Calculated properties

GGA-PBEsol predicts that AlRe8Zr3 (P3m1) has a DOS near EF (about ±0.4 eV) of 0.753 states/eV per atom.

LDA+U predicts that a sheet of MnSeF (P3m1) (1 layer) has a DOS near EF (about ±0.2 eV) of 0.391 states/eV per atom, a spin polarisation of the electronic states near the Fermi level of 58.89 % and a maximum local spin moment of 4.298 μ_B.

rev-vdW-DF2 predicts that the (100) face of ZnMg2N2 (C2/m) (18.5 Å film) has a conduction band minimum below the vacuum level of 3.81 eV.

TASK gives a slab cut parallel to the (110) plane of AlNiLaMg (about 8 Å thick (on the ordered crystal's own axes)) an electron work function of 3.90 eV.

MS0 gives AlPtCoTi (R3m) a computed E_LUMO − E_HOMO of 0.183 eV.

GGA-PBEsol gives the (110) face of W8Ti (I4/mmm) (20.1 Å film) a DOS near EF (about ±0.2 eV) of 0.503 states/eV per atom.

PET-OMat-S (machine-learned potential) gives In6Cu4IrCo (C2/m) a volume of 16.8 Å^3/atom.

r²SCAN+D3(BJ) gives an atomically thin sheet of AsSeCl (P3m1) (2 layers) (remark: doubtful) a valence band maximum below the vacuum level of 4.66 eV.

DD-r²SCANH predicts that a neutral V_S center in Na2K2SSe (P4mm) (48-atom cell) (remark: doubtful) has a computed largest energy gap near the Fermi level of 2.417 eV.

r²SCAN gives Sc10Ag8SnSi (I4/mmm) a formation energy per atom of -0.34 eV atom⁻¹.

GGA-PBEsol predicts that the (101) face of VTi2Ge2 (P4/mbm) (6.2 Å film) has a DOS near EF (about ±0.2 eV) of 1.034 states/eV per atom.

r²SCAN+SOC predicts that a neutral V_Sr center (site 2 of 2) in Al2NbSr3O9 (P-3m1) (45-atom cell) has a DOS near EF (about ±0.4 eV) of 0.441 states/eV per atom.

r²SCAN gives an O_F center (site 1 of 3) in SnF3 (C2/c) (1 in 36) a total magnetization of the cell of 1.002 μ_B and a maximum local spin moment of 0.400 μ_B.

mBEEF gives a Pb_Ti center in Ti2NAs (P63/mmc) (1 in 16) a DOS near EF (about ±0.4 eV) of 0.429 states/eV per atom.

r²SCAN predicts that a Sn_Nb center (site 1 of 2) in Nb3CoS6 (P6322) (1 in 12) (remark: doubtful: a missing or small moment may come from starting with too little spin, or none) has a cell parameter a of 5.800 Å and a c of 11.72 Å.

SCAN+rVV10 gives a Cl_S center (site 1 of 3) in Sn3HfS4Se4 (P1) (1 in 12) (remark: doubtful: it includes the strain energy of another functional's geometry) a substitutional energy of -0.90 eV.

GFN1-xTB (tight binding) predicts that a neutral C_i center in Ge2SiC (Pm) (24-atom cell) has a DOS near EF (about ±0.4 eV) of 0.101 states/eV per atom.

MS1 gives InAl3B2As6 (P1) a computed largest energy gap near the Fermi level of 0.339 eV and a computed E_LUMO − E_HOMO of 0.339 eV.

r²SCAN predicts that Hf2MnIr2PtAl2 (P-4m2) has a DOS near EF (about ±0.4 eV) of 0.299 states/eV per atom.

r²SCAN gives a Hf_Sc center in Ga2Cu3Sc (P63/mmc) (1 in 6) a DOS near EF (about ±0.4 eV) of 0.334 states/eV per atom.

HSE06 gives the (110) face of AuPtTi (P4/nmm) (9.5 Å film) (remark: doubtful: it includes the strain energy of another functional's geometry) an E_surf of 1.61 J/m².

HSE06 predicts that the (11-20) surface of BaSrTe2 (R3m) (9.4 Å film) has a computed electronic band gap of 2.62 eV.

HSE06 gives the (11-20) face of AlCu2PtSc4 (R-3m) (11.5 Å film) an electron work function of 3.68 eV.

GGA-PBEsol predicts that CoMn3P4 (Pm) has a magnetic moment per atom of 0.08 μ_B/atom.